Computed values

* monoclinic Ga₂O₃, Si–Zn complex (Si(Ga)–Zn(Ga)), charge +1, spin 1/2, on the Ga site with 4 O at a mean 1.84 Å and the Ga site with 4 O at a mean 1.84 Å, about C1 symmetry, nucleus: Ga with 4 O at 1.82 to 1.87 Å, 3.25 Å from the atom with the most spin: r2SCAN on HSE06 geometries (remark: the isotropic part lacks core polarization; in a test radical the isotropic part was over 25% off the all-electron value) A_iso(⁶⁹Ga) -31.1 MHz, dipolar hyperfine coupling T(⁶⁹Ga) (A∥ = A_iso + 2T) 0.71 MHz
* α-GaN, interstitial Mo atom (Moᵢ), charge +3, spin 3/2, about Cs symmetry, nucleus: Ga with 4 N at 1.82 to 2.21 Å, 1 Mo at 2.48 Å and 1 Ga at 2.62 Å, 2.48 Å from the atom with the most spin: r2SCAN on HSE06 geometries (remark: the isotropic part lacks core polarization; in a test radical the isotropic part was over 25% off the all-electron value) A_iso(⁶⁹Ga) -18.1 MHz, dipolar hyperfine coupling T(⁶⁹Ga) (A∥ = A_iso + 2T) 4.83 MHz
* zinc-blende GaAs (F-43m), Ga on As's site next to a vacancy of As, charge +2, spin 1/2, about Cs symmetry, nucleus: Ga with 1 Ga at 2.45 Å and 3 As at 2.47 to 2.50 Å, 2.45 Å from the atom with the most spin: DD-PBE0 on HSE06 geometries (remark: probably depends on the cell's size; the isotropic part lacks core polarization) A_iso(⁶⁹Ga) -35.7 MHz, dipolar hyperfine coupling T(⁶⁹Ga) (A∥ = A_iso + 2T) 0.51 MHz